Task: estimate the phonons alone in r2SCAN, at 300 K result for ScMgAg₂ in Fm3̄m.
Answer: electron mean free path λ at 300 K (r2SCAN) 8.0 nm

Task: estimate the r2SCAN+rVV10 result for NbTeI in P31m.
Answer: formation enthalpy -0.50 eV/atom

Q: What does r2SCAN+U give for lead manganite (PbMnO₃) in P6₃/mmc?
A: The cell volume per atom is 12.0 Å3/atom.

Q: What does r²SCAN give for Mo₂MnB₂ in P4/mbm?
A: The formation enthalpy is -0.50 eV/atom.

Q: What does r²SCAN give for the (110) surface of Ni₁₁BeGe₄ in I4₁/amd (treated as non-magnetic)?
A: The surface formation energy is 1.99 J m-2.

Task: estimate the r²SCAN result for HfZr₂GeO₈ in I4̄2m (temperature: 300).
Answer: max. principal κL (300 K, BTE, r2SCAN) 5.28 W/(m·K), Tr(κL)/3 of the isotopically pure material at 300 K (BTE, r2SCAN functional) 4.97 W/(m·K), proportion of heat-carrying phonon scattering due to four-phonon interactions in an r2SCAN BTE calculation at 300 K 7.5 %, cutoff MFP giving half of the total lattice thermal conductivity at 300 K by the BTE with the r2SCAN meta-GGA 14.4 nm, lattice thermal conductivity along the a axis at 300 K from the Boltzmann transport equation with r2SCAN 5.28 W/(m·K) and b-axis lattice thermal conductivity at 300 K from the Boltzmann transport equation with r2SCAN 5.28 W/(m·K)

Task: estimate the HSE06 result for BSb in F-43m.
Answer: formation enthalpy 0.30 eV/atom

Q: What does r2SCANh give for Bi3NbO7 in P-1?
A: The magnetic moment is 0.00 μ_B/atom.

Q: What does Boltzmann equation in PET-MAD, on a structure that the potential relaxed and DFT didn't give for CuBe2AlSe4 in I-42m (temperature: 300, grain: 20)?
A: The average lattice thermal conductivity at 300 K for a grain size of 20 nm (BTE, machine-learning potential) is 2.74 W/(m·K).

Task: estimate the r²SCAN result for the (110) surface of Be2NiO3 in Cmc21.
Answer: surface formation energy 1.19 J m-2

Q: What does fully quasi-harmonic phonons in HSE06 (with r2SCAN's k-mesh correction) give for Cu₂Ag₆Zn₃Si₂ in I4̄3m?
A: The directionally averaged coefficient of linear thermal expansion at 300 K from HSE06 within the full quasiharmonic approximation is 25.9 10⁻⁶/K.

In experiments on ZrN (cubic, Fm-3m), the resistivity is 20 μΩ cm (293 K).
Q: What does r²SCAN give for zirconium(III) nitride (ZrN) in P6₃/mmc?
A: The intrinsic resistivity at 300 K is 29.4 μΩ cm.

Task: estimate the a fit to the RPA's screening (on r2SCAN's bands) result for MgCd₂PI₃ in Pm.
Answer: inverse screening length 1.13 Å⁻¹

Q: What does r2SCAN, for the best-conducting or the mean polarisation give for C15b Laves phase CaMgNi₄ (remark: above a zero of ε1 at 4.28 eV that is too damped to count)?
A: The ħω_p of the lowest plasmon (most conductive polarisation or polarisation average) is 8.77 eV.

Task: estimate the r2SCAN+U with independent particles and r2SCAN+U's gap result for LuCuO₃ in Ama2.
Answer: polarization-dependent absorption edge shift 0.06 eV, high-frequency dielectric constant ε∞ in the independent-particle approximation 7.80, linear absorption coefficient at a wavelength of 589 nm 34.50 per μm and photovoltaic efficiency limit for an absorber thickness of 50 nm 14.9 %

Q: What does r2SCAN+rVV10 give for VReS4 in Pmma?
A: The magnetic moment is 0.00 μ_B/atom.

Q: What does r²SCAN give for Sc₄HfN₅ in Immm?
A: The theoretical density is 6.25 g/cm3, the decomposition energy ΔEd (compound minus competing phases) is 6 meV per atom, the cohesive energy per atom is 6.83 eV/atom and the density of states at the Fermi level is 0.13 per eV per atom.

Q: What does r2SCAN+U give for CaNb2O6 in P-3?
A: The shear modulus is 52 GPa and the Young modulus is 134 GPa.

Q: What does r²SCAN give for the (202̄1) surface of V₃CoBe₃B₂ in P6̄2m (treated as non-magnetic)?
A: The work function is 4.61 eV.

Task: estimate the r²SCAN result for TaNi2Zn in Fm-3m.
Answer: shear modulus 57 GPa and Young modulus 158 GPa

Q: What does r²SCAN give for LiMnSe₂ in P3̄m1?
A: The cell volume per atom is 19.0 Å3/atom.

Task: estimate the PBEsol, with the gap widened to HSE06's result for beta-Ga2O3 in C2/m (carriers: electrons).
Answer: electronic part of the relative permittivity after widening the bandgap to that of HSE06 3.6 and static relative permittivity εr with the bandgap opened to match HSE06 11.4

Task: estimate the r²SCAN result for LiMgTa2O4F in P-6c2.
Answer: bulk modulus K 151 GPa

Task: estimate the r2SCAN+rVV10 result for AgCuZnAlSe₄ in I4̄.
Answer: difference in reflectivity between polarization directions at a wavelength of 1064 nm 46 points